Simulation summary

Within DSH, a neutral O-site vacancy (6-fold site) in tetragonal Na6S2O9 in I4/mmm (34-site supercell) (remark: doubtful) is found to have a theoretical largest gap near E_F of 4.162 eV.
The (110) facet of monoclinic Ta2S3 in P21/m (film thickness 11.4 Å) was studied in HSE03 (remark: doubtful: this k-mesh is coarse for a metal), where its electron affinity equals 3.30 eV.